Formula & Space group & Theory & Distance to the next valence band [eV] \\
\hline
francium copper bromide FrCuBr₂ & #84 & r²SCAN+rVV10 & 0.00 \\